Q: What does r2SCAN+rVV10 give for K₄SrP₂S₈ (#72)?
A: The NN P–S separation is 2.03 Å, the NN Sr–S separation is 3.11 Å and the NN K–S separation is 3.12 Å.